Computed values

| Compound | Symmetry | Case | Theory | Remark | Result |
|---|---|---|---|---|---|
| SrCa2Se3 | P-3m1 | - | r²SCAN | - | volume 27.7 Å³ per atom |
| AgPt4Ca | F-43m | - | PET-MAD-S 1.6 (machine-learned potential) | - | shear modulus (Hill average) 75.94 GPa; Young's modulus (Hill average) 194.6 GPa; elastic constant C11 225.2 GPa; elastic constant C12 109.5 GPa; elastic constant C44 91.10 GPa; Poisson's ratio (Hill average) 0.281 |
| Pb3SSe2 | C2/m | - | MS1 | doubtful: it includes the strain energy of another functional's geometry | energy of formation -0.49 eV per atom |
| ordered Y2Se1.5S1.5 | Pmc21 | - | GGA-PBEsol | - | volume 22.3 Å³ per atom |
| Zn3CrZr2 | R-3m | - | GGA-PBEsol | - | energy of formation -0.15 eV per atom |
| BiAgSF2 | Cmcm | - | GGA-PBEsol | - | hole mass (harmonic mean over directions) 1.458 m_e |
| SrCo2P2 | P3221 | on the lattice of SrIr2P2 | PBE0-1/3 | doubtful | calculated band gap 1.49 eV |
| InAu2Mg3 | P4/mmm | - | r²SCAN | - | density of states within about 0.2 eV of the Fermi level 0.311 states/eV per atom; Drude plasma energy (mean over directions) 8.224 eV; Drude plasma energy (in the basal plane) 8.473 eV; Drude plasma energy (along c) 7.703 eV; resistivity times mean free path, ρλ (mean over directions) 9.706 10⁻¹⁶ Ω m²; resistivity times mean free path, ρλ (in the basal plane) 9.249 10⁻¹⁶ Ω m² |